First-principles data

Calculations on substitutional Zr replacing Hf at the monoclinic HfO₂ (110) twin boundary (substituting for Hf 2.0 Å from the boundary plane, charge state 0, 1 solute per 1.15 nm²) with DFT-r2SCAN (remark: not checked against measurements) yield a segregation energy from a substitutional site in bulk HfO2 (negative if bound) of -0.02 eV.